Calculated properties

BaSnNb2O8 (100) in C2/m, 9.0 Å film
functional: HSE03
ionization potential: 6.81 eV

Th2N2Se (11-20) in P-3m1, 6.0 Å film
functional: r2SCAN+SOC
ionization potential: 3.94 eV

BaCuBi (110) in I41md, 10.0 Å film
functional: HISS
ionization potential: 3.87 eV

ordered W0.8Mo0.2S1.2Te0.8 in Cm, isolated sheet, 2 layers
functional: HISS+SOC
remark: doubtful
ionization potential: 4.46 eV

ScBiTe3, isolated sheet
functional: N12
remark: doubtful
ionization potential: 5.52 eV

FrLi2As (010) in Pmmn, 17.6 Å film
functional: TM
ionization potential: 2.63 eV

Na2CrF4 (010) in P21/c, 18.7 Å film
functional: GGA-PBEsol
ionization potential: 2.62 eV

Rb2NbO3F (100) in I4mm, 8.0 Å film
functional: HSE
ionization potential: 5.37 eV

Y2ScIn3Se6 (010) in C2/m, 12.0 Å film
functional: r²SCAN
ionization potential: 3.98 eV

Cs2BaCd2O4 in C2/m, (010) surface, 4.0 Å film
functional: rVV10
ionization potential: 3.26 eV

CaLaCuTe3 (110) in P21/m, 7.7 Å film
functional: r²SCAN
ionization potential: 4.49 eV

Pb2CdO2I2, isolated sheet
functional: HISS
ionization potential: 6.56 eV

ordered W0.75Mo0.25S2 in Pm, isolated sheet, 2 layers
functional: HSEsol
remark: doubtful
ionization potential: 5.81 eV

pyrite-type zinc peroxide (001), 4.9 Å film
functional: HSE
ionization potential: 6.28 eV

Cs5F4Cl (100) in C2/m, 12.5 Å film
functional: r²SCAN
ionization potential: 4.89 eV

Ga2GeTe in I-42d, (110) surface, 4.2 Å film
functional: r2SCAN+rVV10
ionization potential: 5.24 eV

hexagonal gadolinium oxysulfide (10-11) in P-3m1, 5.9 Å film
functional: r²SCAN
ionization potential: 2.15 eV

SrMg2F6 (11-20) in P-31m, 10.5 Å film
functional: r²SCAN
ionization potential: 8.80 eV

CdHg4ZnS6 (010) in Cm, 6.1 Å film
functional: GGA-PBEsol
ionization potential: 5.70 eV

ordered AlP0.5Sb0.5 (110) in I-42d, 10.3 Å film
functional: HSE12
ionization potential: 5.82 eV

CsHgTlCl6 in P312, (11-20) surface, 3.4 Å film
functional: HSE
ionization potential: 8.21 eV

SbSe2 in C2/m, isolated sheet, 4 layers
functional: TASK
ionization potential: 4.87 eV

Cs2CuBrCl6 (100) in I4/mmm, 11.2 Å film
functional: r²SCAN
ionization potential: 6.86 eV

Bi2Ge2O7 in C2/m, (110) surface, 11.3 Å film
functional: DFT-LDA
ionization potential: 6.47 eV

Ga2SSeTe (010) in Cm, 5.8 Å film
functional: HSE
ionization potential: 6.39 eV

MgSiPAs, (010) surface slab, about 8 Å thick ({110} on the underlying tetragonal axes), with Bi for the outermost As
functional: mBEEF
ionization potential: 5.20 eV

Sr2HfTe4 (100) in Pbam, 8.2 Å film
functional: HSE
ionization potential: 4.94 eV

RbICl (100) in P-1, 9.1 Å film
functional: r2SCAN+D3(BJ)-ATM
ionization potential: 5.54 eV

Ga2SnI6 in R3, isolated sheet, 2 layers
functional: HSE06+D3
ionization potential: 6.31 eV

ZrPt2S6 in C2/m, isolated sheet, 1 layer
functional: r2SCAN+D3(BJ)+SOC
ionization potential: 6.30 eV

GeGaSbSe, isolated sheet
functional: r²SCAN
remark: doubtful
ionization potential: 5.14 eV

strontium zirconate (001) in C2/c, 11.1 Å film
functional: HLE16
ionization potential: 6.36 eV